Computed values

aqueous Sc-O scission with the HF/H3O⁺ pair as the etchant (Sc(OH)2(H2O)-OSc(OH)2(H2O) cluster for Sc2O3), 3 additional explicit water molecules, 1 M preassociated etchant, incoming ligand binds to the metal first by PBE0-D3(BJ)/SMD//B3LYP-D4 (remark: this method missed its lab check; the change with temperature is unreliable; the metal has fewer neighbors than in many solids, so may react far more easily than its film; the metal may hold too few waters; ωB97M-V's barriers on metals are below measured ones; forms with a further bridge, which can be much lower, were left out) → log10 of the Eyring rate constant per bond (s⁻¹) at 80 °C and 1 M preassociated etchant 5.3
bare Cu(111), reaction Mo(cht)(CO)3 → C10H7MoO3* + H* (by C-H scission; Mo(cht)(CO)3 = tricarbonyl(cycloheptatriene)molybdenum), 0.88 nm² cell, gas at 10 Pa by transition-state theory on optB88-vdW//r²SCAN+rVV10 (remark: r2SCAN+rVV10 missed its lab check on sticking probabilities; assumes that the H is carried off; crowded by its periodic images; the adsorbed molecule has a nearly broken bond) → log10 of the site-normalized net reaction rate in s⁻¹ at 150 °C, with competing channels neglected 1.1, log10 of the site-normalized net reaction rate in s⁻¹ at 250 °C, with competing channels neglected 0.6, log10 of the site-normalized net reaction rate in s⁻¹ at 350 °C, with competing channels neglected 0.4, log10 of the site-normalized net reaction rate in s⁻¹ at 450 °C, with competing channels neglected 0.2
the reactant complex of the gas-phase reaction HfCpCl3 + cyclo[OSiH2OSiH2] → Hf(OSiH2OSiH2Cl)CpCl2, singlet; second reactant: a molecular model of a siloxane ring of two Si; surface modeled: silica by r²SCAN-D4//ωB97X-D3(BJ) (remark: not checked against measurements) → enthalpy relative to the separated reactants at 298 K -65.1 kJ mol⁻¹
non-crystalline InGaZnO4, H atom (of a hydroxyl; nearest O at 0.973 and 2.13 Å; its O has In at 2.24 Å (which has 5 O), In at 2.28 Å (6 O), In at 2.40 Å (5 O)) at interstitial H (charge -1; as a hydroxyl; nearest metals Zn at 2.4 Å, Zn at 2.6 Å, In at 2.8 Å, In at 2.8 Å and In at 2.9 Å) by r2SCAN (remark: such values missed their lab check, which had only other elements; a learned potential made the glass; it may ionize in a larger cell; metals trap two of the electrons, and in HSE06 such forms are almost never as stable as charge +1) → ²H QCC (C_Q) 0.276 MHz, EFG asymmetry parameter η 0.04
monoclinic HfO2 (P21/c), interstitial W, charge -3, spin 1/2, about C1 symmetry, nucleus: Hf with 7 O at 2.05 to 2.24 Å, 4.4 Å from the atom with the most spin by HSE06 (remark: hardly checked against measurements for such a metal; this charge is never the stable one; the isotropic part lacks core polarization) → ¹⁷⁷Hf A-tensor eigenvalue of smallest magnitude 11.1 MHz, ¹⁷⁷Hf principal hyperfine coupling constant (middle by magnitude) 11.4 MHz, hafnium-177 hyperfine interaction tensor eigenvalue farthest from zero 13.4 MHz
the aqueous reaction HF + Si(OH)3(NHSiF3) → SiF3(NH2) + SiF(OH)3, undissociated molecules at 1 mol/L in pure water, no explicit solvent by PBE0-D3(BJ)/SMD//B3LYP-D4 (remark: checked against only a few measurements; the continuum hydrates HF too weakly) → reaction free energy at 25 °C -75.7 kJ mol⁻¹
Ta(NH2)(HI) adsorbed on N-terminated ε-TaN(10-11) by rev-vdW-DF2 (remark: this method missed its lab check) → reaction energy to form it from solid tantalum and gaseous HI, NH3 and H2 -1.54 eV
Si2N2O (Cmc21), Al on Si's site next to interstitial H, charge 0 by r2SCAN (remark: such values missed their lab check) → Si 2p EB(defective) − EB(pristine) in the initial-state picture for an atom 2.8 Å from the defect centre -0.19 eV, O 1s EB(defective) − EB(pristine) in the initial-state picture for an atom 2.8 Å from the defect centre 0.02 eV, O 1s EB(defective) − EB(pristine) in the initial-state picture for an atom 3.0 Å from the defect centre 0.29 eV, Si 2p EB(defective) − EB(pristine) in the initial-state picture for an atom 3.0 Å from the defect centre -0.41 eV, N 1s EB(defective) − EB(pristine) in the initial-state picture for an atom 3.0 Å from the defect centre 0.16 eV, N 1s EB(defective) − EB(pristine) in the initial-state picture for an atom 3.2 Å from the defect centre 0.01 eV